With a mean-field microkinetic model on RPBE//rev-vdW-DF2 (worse than guessing on published processes), we obtain for three-step thermal ALD of MoSi2 (MoBr4 pulse, then SiCl4 pulse, then H2 pulse) on Si-terminated hexagonal MoSi2(10-11) (doses: 10 Pa for 2 s then 100 Pa for 10 s then 100 Pa for 10 s, with 5 s purges) (remark: this model missed its lab check; growth from the precursor alone may be false; some by-products' volatility is assumed; saturation is unsure, as dense layers rebuild the surface; etching; that may be false, as this functional puts deposition too far uphill; etching may be this functional's error) a net Mo growth per cycle at 400 °C of -0.30 atoms/nm² and a net Si growth per cycle at 400 °C of -0.61 atoms/nm².